DFT results

Q: What does HSE06 give for Si on Al's site next to Zn on Al's site in wurtzite AlN (P63mc) (charge +1, spin 1/2, about C1 symmetry, nucleus: Al with 4 N at 1.87 to 1.91 Å, 1.91 Å from the atom with the most spin) (remark: the isotropic part lacks core polarization)?
A: The isotropic ²⁷Al HFCC is -23.0 MHz and the ²⁷Al anisotropic hyperfine constant b (A∥ = a + 2b) is 0.88 MHz.

Task: estimate the DD-PBE0 on HSE06 geometries result for Al replacing Hf next to W replacing Hf in monoclinic hafnium dioxide (P2_1/c) (charge -1, spin 1, about C1 symmetry, nucleus: Al with 6 O at 1.85 to 2.12 Å, part of the defect, 3.35 Å from the atom with the most spin) (remark: the isotropic part lacks core polarization).
Answer: isotropic ²⁷Al HFCC 19.3 MHz and ²⁷Al anisotropic hyperfine constant b (A∥ = a + 2b) 0.93 MHz

Task: estimate the r2SCAN on HSE06 geometries result for an oxygen divacancy in theta-aluminium oxide (charge -1, spin 1/2, on the O site with 3 Al at a mean 1.83 Å and the O site with 3 Al at a mean 1.79 Å, about C1 symmetry, nucleus: Al with 4 O at 1.89 to 2.07 Å, with the most spin) (remark: the isotropic part lacks core polarization).
Answer: isotropic ²⁷Al HFCC 729 MHz and ²⁷Al anisotropic hyperfine constant b (A∥ = a + 2b) 18.6 MHz

Q: What does HSE06 give for Al replacing Hf next to Ga replacing Hf in ordered Hf0.5Zr0.5O2 (Pc) (polar orthorhombic phase, Hf and Zr in alternate (001) planes, charge -1, spin 1/2, about C1 symmetry, nucleus: Al with 6 O at 1.85 to 2.04 Å, part of the defect, 1.85 Å from the atom with the most spin) (remark: this charge is never the stable one; the isotropic part lacks core polarization)?
A: The isotropic ²⁷Al HFCC is -31.0 MHz and the ²⁷Al anisotropic hyperfine constant b (A∥ = a + 2b) is 1.32 MHz.